compound  space group  case  method  remark  result
ZnAl2Se4  R-3m  +3% biaxial strain in the (0001) plane  r2SCAN+D4  -  mean electron effective mass 0.18 electron masses
GaBN2  P-6m2, #187  -  r2SCAN+rVV10  doubtful: two programs disagree under rev-vdW-DF2  lattice constant c 6.747 Å
MgScAlTe4  I-4, #82  ε = +1% along [110], all other strain components zero  DFT (PBEsol)  -  calculated smallest direct gap 1.708 eV
MgIr2CoC  P4/mmm, #123  -  r2SCAN meta-GGA  -  formation energy -0.09 eV per atom
InAl4AsSb4  I-4, #82  under 1 GPa pressure  DFT (PBEsol)  -  calculated smallest direct gap 1.225 eV
CsKSe  P4/nmm  -  SCAN  -  hole mass (harmonic mean over directions) 1.711 m_e; median energy of the optical transitions 5.717 eV
Y5Ti3N8  R-3m, #166  uniaxially strained by -1.6% along [1-100]  r2SCAN meta-GGA  -  mean transverse strain 0.343 %
Y2ZnN  Cmcm, #63  lattice fixed to that of In2ZnN  BEEF-vdW  -  calculated band gap 0.00 eV
BaSrSnO4  Cmcm, #63  -  HSE06 hybrid DFT  -  calculated band gap 4.47 eV
HfZrSi2O8  Pm, #6  lattice fixed to that of HfZrTi2O8  r2SCAN meta-GGA  doubtful  mean electron effective mass 2.49 electron masses
Fe2NiSn3  Cmmm, #65  -  PET-OMat-S (machine-learned potential)  -  formation energy -0.05 eV per atom
C18H12N6NiS4  P-1, #2  -  r2SCAN+D3(BJ)  -  lowest optical phonon at the zone centre (negative if imaginary) 48.93 cm⁻¹
Mn6PtPd  Fm-3m  -  PET-OMat-S (machine-learned potential)  -  formation energy -0.06 eV per atom
cubic CaSiO3 perovskite  Pm-3m, #221  uniaxially strained by -1.5% along [001]  PBEsol+D3  -  mean electron effective mass 0.52 electron masses
CoHfF6  R-3  -  PET-OMat-S (machine-learned potential)  -  lowest optical phonon at the zone centre (negative if imaginary) 36.73 cm⁻¹
2H-YCuO2  P6_3/mmc, #194  (10-10) in-plane biaxial strain of -2.4%  LAK  doubtful  hole mass (harmonic mean over directions) 3.204 m_e